DFT results

crystal & space group & system & functional & remark & result \\
\hline
HgPbSSe & Cm, No. 8 & - & MACE-MPA-0 (machine-learned potential) & - & softest optical mode frequency at q = 0 (negative if unstable) -53.93 cm⁻¹ \\
Mo10Si6C & P-31m & - & PET-OMat-S (machine-learned potential) & - & softest optical mode frequency at q = 0 (negative if unstable) 104.5 cm⁻¹ \\
PbIn2O4 & Fd-3m & - & MACE-MPA-0 (machine-learned potential) & - & softest optical mode frequency at q = 0 (negative if unstable) 84.79 cm⁻¹ \\
C5H5NO3S & P21/c & at 4 GPa & rVV10 & - & softest optical mode frequency at q = 0 (negative if unstable) 34.37 cm⁻¹ \\
Ga$_{10}$La$_2$Pt & I4/mmm, No. 139 & - & MACE-MPA-0 (machine-learned potential) & - & softest optical mode frequency at q = 0 (negative if unstable) 31.12 cm⁻¹ \\
CoFe$_3$Pd$_2$ & C2/m, No. 12 & - & EAM (force field) & - & softest optical mode frequency at q = 0 (negative if unstable) 109.5 cm⁻¹ \\
AgGaTe$_4$Zn$_2$ & I$\bar{4}$2m, No. 121 & - & SevenNet-0 (machine-learned potential) & - & softest optical mode frequency at q = 0 (negative if unstable) 39.59 cm⁻¹ \\
YCo2Al2 & I4/mmm & - & MACE-MPA-0 (machine-learned potential) & - & softest optical mode frequency at q = 0 (negative if unstable) 131.9 cm⁻¹ \\
GeMgPb$_2$S$_4$ & Pmm2, No. 25 & - & DFT (PBEsol) & - & softest optical mode frequency at q = 0 (negative if unstable) -109.8 cm⁻¹ \\
Cu$_2$GaMn & Fm$\bar{3}$m, No. 225 & input cell with Fm-3m symmetry & DFT (PBEsol) & - & softest optical mode frequency at q = 0 (negative if unstable) 157.9 cm⁻¹ \\
Au$_4$Ba$_2$InSi$_3$ & P$\bar{4}$m2, No. 115 & - & HISS & - & softest optical mode frequency at q = 0 (negative if unstable) 41.59 cm⁻¹ \\
F$_4$Nb$_3$O$_8$V & Pmm2, No. 25 & - & PET-MAD-S 1.6 (machine-learned potential) & - & softest optical mode frequency at q = 0 (negative if unstable) -222.7 cm⁻¹ \\
Sn$_2$YZn$_2$ & P4/nmm, No. 129 & - & DFT (r2SCAN) & - & softest optical mode frequency at q = 0 (negative if unstable) -56.72 cm⁻¹ \\
FeInNbRu & F$\bar{4}$3m, No. 216 & - & hybrid DFT (HSE06) & - & softest optical mode frequency at q = 0 (negative if unstable) 186.6 cm⁻¹ \\
Al$_2$Cu$_3$Ti$_5$ & P3m1, No. 156 & - & PET-OMat-S (machine-learned potential) & - & softest optical mode frequency at q = 0 (negative if unstable) 37.63 cm⁻¹ \\
ordered AlAs$_{0.75}$Sb$_{0.25}$ & P$\bar{4}$m2, No. 115 & - & GFN1-xTB (tight binding) & - & softest optical mode frequency at q = 0 (negative if unstable) -35.10 cm⁻¹ \\
Ge$_4$YZr$_2$ & Immm, No. 71 & - & PET-OMAD-S (machine-learned potential) & - & softest optical mode frequency at q = 0 (negative if unstable) 63.03 cm⁻¹ \\
Mg$_3$N$_4$SiSr & Cm, No. 8 & - & DFT (PBEsol) & - & softest optical mode frequency at q = 0 (negative if unstable) 114.8 cm⁻¹; average high-frequency dielectric constant 5.389; n$_∞$ (orientational average) 2.321 \\
C$_2$InZr$_3$ MAX phase & - & - & PET-OMat-S (machine-learned potential) & - & softest optical mode frequency at q = 0 (negative if unstable) 42.81 cm⁻¹ \\
AlFe$_2$Ti & P4/mmm, No. 123 & -2.25% equibiaxial strain in (100) & DFT (r2SCAN) & doubtful: the run may have ended in a false, metastable or unconverged electronic or spin state & softest optical mode frequency at q = 0 (negative if unstable) -437.1 cm⁻¹ \\
Co$_7$Ni$_2$Rh & P3m1, No. 156 & - & SevenNet-l3i5 (machine-learned potential) & - & softest optical mode frequency at q = 0 (negative if unstable) 38.38 cm⁻¹ \\
Cl$_4$H$_2$Si$_2$ & P2$_1$/c, No. 14 & at 3 GPa & r²SCAN+D3(BJ) & - & softest optical mode frequency at q = 0 (negative if unstable) 51.39 cm⁻¹ \\
Ca$_2$O$_6$TaZr & Fm$\bar{3}$m, No. 225 & - & SevenNet-l3i5 (machine-learned potential) & - & softest optical mode frequency at q = 0 (negative if unstable) -206.5 cm⁻¹ \\
GeSeTe & - & sheet, +1% biaxial strain in its plane & DFT (r2SCAN) & - & softest optical mode frequency at q = 0 (negative if unstable) 63.59 cm⁻¹ \\
FeGa$_6$Ge$_2$ & P$\bar{6}$2m, No. 189 & - & MACE-MPA-0 (machine-learned potential) & - & softest optical mode frequency at q = 0 (negative if unstable) 51.33 cm⁻¹ \\
In$_3$Ir$_4$Sn$_3$ & P2/m, No. 10 & - & PET-MAD-S 1.6 (machine-learned potential) & - & softest optical mode frequency at q = 0 (negative if unstable) 64.49 cm⁻¹ \\
ordered MoSSe$_{0.5}$Te$_{0.5}$ & P3m1, No. 156 & -1% equibiaxial strain in (0001) & r²SCAN+D3(BJ) & - & softest optical mode frequency at q = 0 (negative if unstable) 29.18 cm⁻¹ \\
Li2CsAsI6 & R-3 & - & DFT (PBEsol) & - & softest optical mode frequency at q = 0 (negative if unstable) 30.52 cm⁻¹ \\
AsBGaP & R3m, No. 160 & -1.2% equibiaxial strain in (0001) & PET-MAD-S 1.6 (machine-learned potential) & - & softest optical mode frequency at q = 0 (negative if unstable) 105.6 cm⁻¹ \\
ordered Mg$_{0.5}$Zn$_{0.5}$Se & Pmc2$_1$, No. 26 & - & PET-OMAD-S (machine-learned potential) & - & softest optical mode frequency at q = 0 (negative if unstable) 45.07 cm⁻¹ \\
Ca$_2$LaO$_6$Ta & R$\bar{3}$, No. 148 & - & DFT (PBEsol) & - & softest optical mode frequency at q = 0 (negative if unstable) 118.5 cm⁻¹ \\
La$_3$PbRu & Pm$\bar{3}$m, No. 221 & - & SOGGA & - & softest optical mode frequency at q = 0 (negative if unstable) 30.72 cm⁻¹ \\